Computed values

## TaNbNi2Al4 in Cm, (010) surface, 3.8 Å film
DFT-HSE06 results
calculated VBM–CBM gap: 0.00 eV